| Formula | System | Functional | Result |
|---|---|---|---|
| gaseous PHEt⁺ | singlet, rearranged, cation of: ethylhydridophosphorus | ωB97X-D3(BJ) | shortest P–H distance 1.415 angstrom; shortest P–C distance 1.808 angstrom |
| gaseous PH2(NMe2) | name: (dimethylamino)phosphine | ωB97X-D3(BJ) | distance from the P centre to the nearest ligand H atom 1.417 angstrom; longest P–H distance from the central atom to a ligand 1.433 angstrom; R_P–N 1.701 angstrom; H–P–H valence angle 93 degrees; smallest ∠(H–P–N) 98 degrees; maximum H–P–N valence angle 102 degrees |
| gaseous PH2(NEt2) | - | PBE0-D3(BJ) | shortest P-H bond in the coordination sphere of the central atom 1.419 angstrom; max. P-H bond length (central atom to ligand) 1.435 angstrom; P-N bond length (central atom to ligand) 1.700 angstrom; IAO partial charge of the central P atom 0.34 e; central-atom P charge from Bader charge analysis 1.74 e |